Calculated properties

* (100) face of Si<sub>0.5</sub>Ge<sub>0.5</sub>, 2×1 reconstructed and covered with one hydrogen per dimer atom, after gaining 2.4 HF units per square nanometer, recoil ejection of GeH2 from the surface, kick along the outward normal to the group GeH2 as a whole, which has 1 Ge-Si and 1 Ge-Ge bonds to the surface and whose Ge lies 2.98 Å below the highest atom, 1.22 nm² cell at 0 K, one trajectory after a recoil of 5.64 eV: r2SCAN molecular dynamics GeH<sub>2</sub> restoring force (t = 14.8 fs) 2.78 eV/Å, GeH<sub>2</sub> restoring force (t = 29.8 fs) 3.30 eV/Å, GeH<sub>2</sub> restoring force (t = 49.3 fs) 3.05 eV/Å, GeH<sub>2</sub> restoring force (t = 80.8 fs) 1.20 eV/Å, GeH<sub>2</sub> restoring force (t = 137.8 fs) 0.48 eV/Å, GeH<sub>2</sub> restoring force (t = 223.3 fs) 0.03 eV/Å